formula & space group & case & method & energy relative to the unstrained cell [meV/atom] & mean in-plane stress, positive in tension [GPa] \\
\hline
CsSnI2Br & P4/mmm & +0.8% biaxial strain in the (001) plane & MACE-MPA-0+D3(BJ) (machine-learned potential) & 0.798 & 0.349 \\